| compound | case | theory | remark | reactive adsorption energy from the gas (negative if exothermic) [eV] |
|---|---|---|---|---|
| CF adsorbed on the hydroxylated monoclinic HfO2 (-111) surface (2.3 terminal OH/nm² and 2.3 bridging OH/nm²) | coverage 0.76 per nm², reacted: split into CO (with O from the surface, on Hf) and F (on Hf), 1 C-F bond opened | rev-vdW-DF2//r²SCAN+rVV10 | not checked against measurements; other products may be lower | -3.82 |